Simulation summary

Q: What does PBEsol on HSE06 geometries give for Ni on Si's site in zinc-blende SiGe (space group F-43m) (an ordered alloy, charge -1, spin 1/2, about Cs symmetry, nucleus: Ni with 4 Ge at 2.29 to 2.35 Å, part of the defect and with the most spin) (remark: transition-metal guests' couplings missed their lab check; not the lowest state that a search found; not HSE06's ground state; the orbital term is left out, and may be large)?
A: The b(⁶¹Ni) (A∥ = a_iso + 2b) is 24.2 MHz.

Q: What does DFT (r2SCAN) give for Zn at the Σ5 (310)[001] symmetric tilt grain boundary in fcc Ir (most stable site, one solute atom per 0.94 nm²)?
A: The shortest Zn–Ir interatomic distance involving the solute is 2.72 Å, the q_Bader of the Zn solute is 0.69 e and the volume of the Voronoi polyhedron around the Zn solute is 17.0 Å³.

Q: What does PBEsol on r²SCAN geometries give for vacancy-mediated migration of Ca in vanadium aluminium carbide (space group P6_3/mmc, hexagonal) (Al-site substitutional–vacancy pair, vacancy also on the Al site) (remark: the same calculation in r2SCAN missed its lab check; an upper bound; diffusion in real samples may be far faster)?
A: The equilibrium-vacancy diffusion activation energy with μ_Al set to bulk Al is 3.53 eV.

Task: estimate the DFT-PBEsol result for the band of the bend of CH bonded to Al and two C (mixed with the bend of CH bonded to two C; one mode per cell) at the reacting site after the step RuCp2 → Ru(C5H5)* + C5H5* on Al(111) with no preadsorbed species (supercell cross-section 1.1 nm²) (remark: such values missed their lab check in r2SCAN+rVV10; the product may have lower forms).
Answer: harmonic normal-mode frequency 698 1/cm

Q: What does ωB97M-V//r²SCAN+rVV10 give for the reaction H2Se(g) → SeH* + H* (dissociative adsorption; SeH goes to the Ga atom and H to the Sb atom) at two bonded surface atoms (bare Ga and bare Sb) on clean (110)-oriented GaSb surface (periodic surface cell, 1.58 nm²) (remark: not checked against measurements)?
A: The E_ads of the unreacted molecule (negative = bound) is -0.72 eV and the energy change on going from the separated reactants to the product is -0.98 eV.

Q: What does PW6B95-D3(BJ) on a saddle from the learned potential OrbMol-v2 give for the addition CrO2Cl2(g) + HI(g) → CrO(OH)Cl2I(g) (remark: not checked against measurements; DFT didn't confirm this saddle)?
A: The electronic energy of the singlet transition state relative to the separated reactants is 4.7 kJ mol⁻¹.

Task: estimate the PBEsol on HSE06 geometries result for Co on the Ti site (Co_Ti) in anatase titanium(IV) oxide (charge -1, spin 2, about Cs symmetry, nucleus: Co with 6 O at 1.88 to 2.09 Å, part of the defect and with the most spin) (remark: not checked against measurements).
Answer: ⁵⁹Co NQCC 171 MHz

Q: What does transition-state theory on RPBE with PBEsol's prefactor give for an isolated In adatom at the A step of stepped Ru(0001) (square microfacet) (remark: the same calculation in r2SCAN+rVV10 missed its lab check on barriers)?
A: The per-path rate constant for interlayer hopping down the step at 25 °C is 1.6e+10 s⁻¹ and the per-path rate constant for interlayer hopping down the step at 100 °C is 3.6e+10 s⁻¹.

Task: estimate the RPBE//r²SCAN+rVV10 result for the removal of one surface atom as TaF(g) on initially bare cubic TaN(100), after adsorbing 5.2 F per nm² (0.77 nm² cell) (remark: not checked against measurements; an upper bound; r2SCAN+rVV10's magnetism here may be an artefact; the starting surface has a lower form).
Answer: removal energy at the easiest site found, with any ligands taken from the surface 6.58 eV

Q: What does PBE0-D3(BJ)//ωB97X-D3(BJ) give for the gas-phase ligand exchange NbCl5 + Ga(CH3)3 → Nb(CH3)Cl4 + Ga(CH3)2Cl (remark: not checked against measurements)?
A: The reaction enthalpy ΔHr (298 K) is -30.6 kJ mol⁻¹.

Q: What does r²SCAN on HSE06 geometries give for a C-on-Si antisite defect paired with vanadium on the Si site in 4H-carborundum (space group P6_3mc, hexagonal) (4H polytype, charge -1, spin 1, on the quasi-cubic site of Si and the quasi-cubic site of Si, about C1 symmetry, nucleus: V with 4 C at 2.01 to 2.05 Å, part of the defect and with the most spin) (remark: transition-metal guests' couplings missed their lab check; the orbital term is left out, and may be large)?
A: The isotropic hyperfine constant a_iso of vanadium-51 is -15.3 MHz and the A_dip(⁵¹V) (A∥ = A_iso + 2A_dip) is 6.55 MHz.

Task: estimate the DFT (r2SCAN) result for an In atom (bonded to 5 O; 3.11 Å from the defect) at an O vacancy holding one H (charge +1; as H on metal; the missing O was bonded to 3 In; nearest metals In at 2.1 Å, In at 2.2 Å, In at 2.3 Å, In at 3.1 Å and In at 3.2 Å) in am-In2O3 (remark: not checked against measurements; a learned potential made the glass; without the cell's charged background, about 0.2 eV higher per unit of positive charge; with the core hole its sign may differ).
Answer: initial-state ΔBE(In 1s) vs. the In mean in the defect-free film 0.36 eV and defect-induced initial-state shift in the In 1s binding energy of the same atom 0.03 eV

Q: What does transition-state theory with Eckart tunneling on ωB97M-V//ωB97X-D3(BJ) give for the protolytic elimination of HF from RuClF4 + HCl to form RuCl2F3 in the gas phase (remark: this method missed its lab check on rates; overstated, as the saddle lies below the reactants)?
A: The log₁₀[k∞(100 °C)/(cm³ molec⁻¹ s⁻¹)] is -9.9, the log₁₀[k∞(200 °C)/(cm³ molec⁻¹ s⁻¹)] is -10.4, the log₁₀[k∞(300 °C)/(cm³ molec⁻¹ s⁻¹)] is -10.9 and the log₁₀[k∞(400 °C)/(cm³ molec⁻¹ s⁻¹)] is -11.1.

Task: estimate the DFT (LDA) result for Sr,Nb-codoped polar orthorhombic HfO2 (Pca2₁) with 3.12% Sr and 6.25% Nb on the cation sites (unstressed, one Hf29Nb2SrO64 special quasi-random structure, single-domain, long axis labelled 1, positive 3 along the polarization relative to the fluorite parent phase) (remark: not checked against measurements).
Answer: elastic tensor component C11 410 GPa, elastic tensor component C22 403 GPa, elastic tensor component C33 382 GPa, elastic tensor component C23 137 GPa, elastic tensor component C13 130 GPa and elastic tensor component C12 167 GPa

Task: estimate the LC-ωPBE-D3(BJ)/SMD//B3LYP-D4 result for water-induced Al–P bond scission in aqueous Al(OH)2(H2O)-PH2 (a molecular model of AlP) (extra explicit H2O: 3, medium: pure water, reaction: hydrolysis) (remark: this method missed its lab check; the change with temperature is unreliable; the metal has fewer neighbors than in many solids, so may react far more easily than its film; the metal may hold too few waters; ωB97M-V's barriers on metals are below measured ones).
Answer: log10 of the Eyring rate constant per bond (s⁻¹) in pure water at 80 °C 4.3 and log10 of the Eyring rate constant per bond (s⁻¹) in pure water at 160 °C 5.1

Q: What does r²SCAN+rVV10 give for a single Cu adatom at a B-type step on Cu(111) with Ru in every other edge site (remark: this method missed its lab check on barriers; the added element's arrangement is assumed)?
A: The upper-terrace diffusion barrier (hopping) is 0.061 eV.

Task: estimate the RPBE on r²SCAN geometries result for vacancy-mediated migration of Hf in pentatitanium trisilicide (space group P6_3/mcm, hexagonal) (Ti-site substitutional–vacancy pair, vacancy also on the Ti site) (remark: not checked against measurements; a structure wasn't relaxed in its final electronic state).
Answer: solute–vacancy binding enthalpy at 0 K (positive when the pair is bound) 0.02 eV

Q: What does ωB97M-V/SMD//B3LYP-D4 give for the second transition state in the aqueous cleavage of the Si-H bond of Si(SiH3)(SnH3)(OH)-H (a cluster model of SiGeSn) by HF2⁻ (3 further explicit waters, etchant at 1 mol/L, associative path; at this point: Si-H breaks and H transfer)?
A: The Wiberg bond order between the central Si and the leaving H is 0.38, the q_IAO(central Si) is 0.95 e and the IAO charge on the leaving H is -0.32 e.

Task: estimate the r²SCAN ΔSCF on HSE06 geometries result for a Si atom (bonded to 4 C at 1.85 to 1.90 Å; 3.6 Å from the defect's centre; 5.8 Å into the 4H-SiC from the interface at the Si face (0001) of 4H-SiC) at interstitial H (charge -1; 7.0 Å into the 4H-SiC from the interface at the C face (000-1) of 4H-SiC) in a stack of SiO2 on the polar planes of SiC (4H polytype, model 3) (remark: atoms' shifts narrowly missed their lab check; one small model of the interface; the frozen core made Si's shifts 12% too large in test molecules).
Answer: Si 2p binding energy shift with respect to the average in the interior of defect-free 4H-SiC -0.43 eV

Q: What does HSE06 on r²SCAN geometries give for Zn2SnO4 (P4122) with Sb on 12.5% of the Sn sites (1.5×10²¹ cm⁻³) (periodic array of neutral dopants, at the undoped r2SCAN lattice, no spin-orbit coupling) (remark: this method missed its lab check)?
A: The computed doping-induced band gap change between the host-like band edges is -0.242 eV.

Q: What does PBE0-D3(BJ) on r²SCAN+rVV10 geometries give for one NO molecule in amorphous SiO2 of ordinary density, built by bond switching (remark: not checked against measurements; the glass is a bond-switching model; the search can miss sites where the gas takes an electron or reacts; in some cells one of the path's saddles is unconfirmed, so the barrier may be too low)?
A: The gas permeation barrier, taken as the maximum insertion energy along the easiest path through the glass with respect to the free gas (median of 5 supercells) is 0.57 eV and the median diffusion barrier over 5 cells (highest point on the lowest-barrier path through the glass, relative to the lowest-energy site) is 0.82 eV.

Q: What does PBE0-D3(BJ)//ωB97X-D3(BJ) give for the gas-phase protolysis WHCp2Cl + HCl → WCp2Cl2 + H2 (remark: the same calculation in ωB97M-V missed its lab check on transition metals' reaction enthalpies)?
A: The reaction enthalpy ΔHr (298 K) is -38.2 kJ mol⁻¹.

Task: estimate the r²SCAN ΔSCF on r²SCAN+rVV10 geometries result for a C atom (in C12H33N4Zr; bonded to 3 H and C; C-C 1.52 Å; one of 3 alike) of reacted Zr(NEtMe)4 (turned into C12H33N4Zr (with H from the slab, on O)) on amorphous Al2O3 with 7.2 OH per nm² (coverage 0.45 per nm²) (remark: its lab check passed, but had no case like this; one small patch, and a learned potential made the glass; the surface is metastable, as it has a lower form; other products may be lower).
Answer: C 1s core ionization energy (relative to the vacuum level of the surface with no adsorbate, calibrated using one experimental peak) 290.26 eV

Q: What does DFT (LDA) give for Sc,W-codoped polar orthorhombic ZrO2 (Pca2₁) with 6.25% Sc and 3.12% W on the cation sites (zero pressure, one Zr29Sc2WO64 SQS) (remark: not checked against measurements)?
A: The tr(ε∞)/3 is 5.56.

Q: What does DFT (r2SCAN) give for titanium interstitial in amorphous SiO2 (q = +1, midgap Fermi level, mean over the most stable site in each supercell) (remark: not checked against measurements; a learned potential made the glass)?
A: The solution energy relative to bulk Ti is 0.64 eV and the solution energy relative to a free Ti atom is -4.00 eV.

Task: estimate the transition-state theory with Eckart tunneling on ωB97M-V//ωB97X-D3(BJ) result for the protolytic elimination of HI from SiH2I2 + CH3C(O)OH to form SiH2IOC(CH3)(O) in the gas phase (remark: this method missed its lab check on rates).
Answer: log₁₀[k∞(100 °C)/(cm³ molec⁻¹ s⁻¹)] -21.9, log₁₀[k∞(200 °C)/(cm³ molec⁻¹ s⁻¹)] -20.4, log₁₀[k∞(300 °C)/(cm³ molec⁻¹ s⁻¹)] -19.5 and log₁₀[k∞(400 °C)/(cm³ molec⁻¹ s⁻¹)] -18.8

Q: What does DFT (r2SCAN) give for gold dialuminide (space group Fm-3m, cubic)?
A: The ΔEf is -0.48 eV per atom.
In the lab, it shows a formation enthalpy of -30.2 kcal/mol (298 K).

Q: What does DFT (r2SCAN) give for a monolayer of In2SeTe2 adopting the α-In2Se3 structure, layer sequence Te–In–Te–In–Se from top to bottom (the polar form is the one with its fourfold metal below, in a form with sixfold metals and the middle anion off-centre, on the polar form's lattice) (remark: not checked against measurements; rough, as the gap is nearly or fully closed)?
A: The relative energy with respect to the polar structure is 37.75 meV per 5-atom cell.

Task: estimate the ωB97X-D3(BJ) result for the formation of IrH(Me-amd)I(CO) from Ir(Me-amd)(CO) and HI by gas-phase oxidative addition (Me-amd: N,N'-dimethylacetamidinate).
Answer: Ir Hirshfeld charge (first reactant) 0.06 e, length of the iodine–hydrogen bond that reacts in the second reactant 1.61 Å, Mayer bond order of the second reactant's reacting iodine–hydrogen bond 0.99 and Hirshfeld charge on I in the second reactant -0.06 e

Q: What does DFT-PBEsol give for the band of the twist of SiH2 bonded to N and O (one mode per cell) at the reacting site before the step O-H* + O-SiH2(NEt2)* → (O)2SiH2* + HNEt2 (earlier: SiH2(NEt2)2 binds at O-H and loses NEt2 as HNEt2) on OH-terminated amorphous InGaZnO4 (6.9 OH nm⁻²) (supercell cross-section 1.2 nm²) (remark: not checked against measurements; one small patch, and a learned potential made the glass)?
A: The out-of-plane IR intensity per cell is 0.9 km/mol.

Task: estimate the hybrid DFT (HSE06) result for Si on Al's site next to a vacancy of N in wurtzite AlN (space group P63mc) (charge -1, spin 1/2, about Cs symmetry, nucleus: Al with 3 N at 2.00 to 2.01 Å, with the most spin).
Answer: ²⁷Al CQ 5.75 MHz, quadrupolar asymmetry parameter ηQ 0.56, net spin within the atom's Voronoi cell 0.216 electrons, s-orbital spin population in the atom's PAW sphere 0.006 electrons, p-orbital spin population in the atom's PAW sphere 0.039 electrons and d contribution to the site's PAW-sphere spin magnetisation 0.023 electrons

Q: What does DFT (LDA) give for GaN:Li,Ta (8.33 and 8.33 cat%, respectively), layered hexagonal structure with the layers fixed flat (zero pressure, one Ga40Li4Ta4N48 SQS) (remark: not checked against measurements)?
A: The energy difference from the wurtzite phase, E − E_wurtzite is 254.3 meV per formula unit.